First-principles data

TiNi2Pt [Cmcm] by r²SCAN -> shear modulus G 94 GPa, elastic modulus 248 GPa
Ba₄Nb₆O₁₉ [I23] by r²SCAN -> magnetic moment 0.0 μB per atom